Simulation summary

(001) cleavage of SiO₂ (P4₂/mnm) (rutile structure, cleaved between atomic layers 1.33 Å apart, both surfaces terminated by Si and O) was studied in r2SCAN, where its energy per unit area to pull the two half-crystals rigidly apart by 0.15 Å equals 0.394 J m⁻², its energy per unit area to pull the two half-crystals rigidly apart by 0.3 Å equals 1.309 J m⁻², its energy per unit area to pull the two half-crystals rigidly apart by 0.45 Å equals 2.444 J m⁻², its energy per unit area to pull the two half-crystals rigidly apart by 0.6 Å equals 3.613 J m⁻², its energy per unit area to pull the two half-crystals rigidly apart by 0.8 Å equals 5.045 J m⁻² and its energy per unit area to pull the two half-crystals rigidly apart by 1.05 Å equals 6.491 J m⁻².

(100) cleavage of InAs (F4̄3m) (complementary In- and As-terminated surfaces, initial interplanar distance 1.53 Å at the cleavage plane) was studied in r2SCAN (remark: may depend on the slab's thickness), where its decohesion energy for complete rigid separation equals 2.995 J m⁻².

Within r2SCAN, (101̄0) cleavage of SiC (P6₃mc) (6H polytype, a cut that shares one atomic plane's atoms between the two sides, with Si and C outermost on both sides) (remark: this cut was chosen for its relaxed work, and a flat one may break fewer bonds) is found to have an energy per unit area to pull the two half-crystals rigidly apart by 0.15 Å of 0.282 J m⁻², an energy per unit area to pull the two half-crystals rigidly apart by 0.3 Å of 0.929 J m⁻², an energy per unit area to pull the two half-crystals rigidly apart by 0.45 Å of 1.737 J m⁻², an energy per unit area to pull the two half-crystals rigidly apart by 0.54 Å of 2.250 J m⁻², an energy per unit area to pull the two half-crystals rigidly apart by 0.6 Å of 2.592 J m⁻² and an energy per unit area to pull the two half-crystals rigidly apart by 0.8 Å of 3.701 J m⁻².

Within r2SCAN, (100) cleavage of BeSe (F4̄3m) (complementary Se- and Be-terminated surfaces, initial interplanar distance 1.29 Å at the cleavage plane) is found to have an energy per unit area to pull the two half-crystals rigidly apart by 0.15 Å of 0.085 J m⁻², an energy per unit area to pull the two half-crystals rigidly apart by 0.3 Å of 0.315 J m⁻², an energy per unit area to pull the two half-crystals rigidly apart by 0.45 Å of 0.658 J m⁻², an energy per unit area to pull the two half-crystals rigidly apart by 0.6 Å of 1.077 J m⁻², an energy per unit area to pull the two half-crystals rigidly apart by 0.8 Å of 1.707 J m⁻² and an energy per unit area to pull the two half-crystals rigidly apart by 0.9 Å of 2.037 J m⁻².